{"compound": "Zr2Zn3Ga3", "space_group": "Fmmm", "method": "r2SCAN", "lowest principal value of ρ_e-ph at 300 K from the r2SCAN functional [micro-ohm cm]": 9.86, "r2SCAN electrical resistivity anisotropy ratio (max/min)": 1.19, "r2SCAN electron-phonon resistivity at 77 K in the Ziman approximation [micro-ohm cm]": 1.56, "phonon-limited temperature coefficient of resistivity α (r2SCAN, 300 K) [% per K]": 0.365, "Drude momentum relaxation time at T = 300 K calculated with r²SCAN [fs]": 17.0, "intraband plasma energy at the r2SCAN level [eV]": 5.22}
{"compound": "YbNi2P2", "space_group": "I4/mmm", "method": "r2SCAN", "lowest principal value of ρ_e-ph at 300 K from the r2SCAN functional [micro-ohm cm]": 7.61, "r2SCAN electrical resistivity anisotropy ratio (max/min)": 1.85, "r2SCAN electron-phonon resistivity at 77 K in the Ziman approximation [micro-ohm cm]": 1.42, "phonon-limited temperature coefficient of resistivity α (r2SCAN, 300 K) [% per K]": 0.38, "Drude momentum relaxation time at T = 300 K calculated with r²SCAN [fs]": 25.3, "intraband plasma energy at the r2SCAN level [eV]": 4.20}
{"compound": "Co2P", "space_group": "Fm-3m", "method": "r2SCAN", "lowest principal value of ρ_e-ph at 300 K from the r2SCAN functional [micro-ohm cm]": 4.59, "r2SCAN electrical resistivity anisotropy ratio (max/min)": 1, "r2SCAN electron-phonon resistivity at 77 K in the Ziman approximation [micro-ohm cm]": 0.41, "phonon-limited temperature coefficient of resistivity α (r2SCAN, 300 K) [% per K]": 0.41, "electron mean free time in the Drude model at 300 K [fs]": 30.0, "intraband plasma energy at the r2SCAN level [eV]": 5.96}
{"compound": "Pd3TlInS2", "space_group": "R-3m", "method": "r2SCAN", "lowest principal value of ρ_e-ph at 300 K from the r2SCAN functional [micro-ohm cm]": 38.39, "r2SCAN electrical resistivity anisotropy ratio (max/min)": 1.39, "r2SCAN electron-phonon resistivity at 77 K in the Ziman approximation [micro-ohm cm]": 8.31, "phonon-limited temperature coefficient of resistivity α (r2SCAN, 300 K) [% per K]": 0.35, "electron mean free time in the Drude model at 300 K [fs]": 19.0, "intraband plasma energy at the r2SCAN level [eV]": 2.46}
{"compound": "D022 TaAl3", "method": "r2SCAN", "lowest principal value of ρ_e-ph at 300 K from the r2SCAN functional [micro-ohm cm]": 23.06, "r2SCAN electrical resistivity anisotropy ratio (max/min)": 1.05, "r2SCAN electron-phonon resistivity at 77 K in the Ziman approximation [micro-ohm cm]": 1.92, "temperature coefficient of resistivity (TCR) due to electron-phonon scattering at 300 K [% per K]": 0.42, "Drude momentum relaxation time at T = 300 K calculated with r²SCAN [fs]": 55.9, "intraband plasma energy at the r2SCAN level [eV]": 1.93}
{"compound": "MgIr2Al", "space_group": "Fm-3m", "method": "r2SCAN", "lowest principal value of ρ_e-ph at 300 K from the r2SCAN functional [micro-ohm cm]": 2.11, "r2SCAN electrical resistivity anisotropy ratio (max/min)": 1, "phonon-limited electrical resistivity at 77 K from the Ziman formula [micro-ohm cm]": 0.33, "phonon-limited temperature coefficient of resistivity α (r2SCAN, 300 K) [% per K]": 0.372, "Drude momentum relaxation time at T = 300 K calculated with r²SCAN [fs]": 43.0, "intraband plasma energy at the r2SCAN level [eV]": 7.34}
{"compound": "Zr2CuSb3", "space_group": "P-4m2", "method": "r2SCAN", "lowest principal value of ρ_e-ph at 300 K from the r2SCAN functional [micro-ohm cm]": 29.75, "r2SCAN electrical resistivity anisotropy ratio (max/min)": 5.02, "r2SCAN electron-phonon resistivity at 77 K in the Ziman approximation [micro-ohm cm]": 7.32, "phonon-limited temperature coefficient of resistivity α (r2SCAN, 300 K) [% per K]": 0.353, "Drude momentum relaxation time at T = 300 K calculated with r²SCAN [fs]": 9.5, "intraband plasma energy at the r2SCAN level [eV]": 3.56}
{"compound": "SrPdAs", "space_group": "P63/mmc", "method": "r2SCAN", "lowest principal value of ρ_e-ph at 300 K from the r2SCAN functional [micro-ohm cm]": 21.25}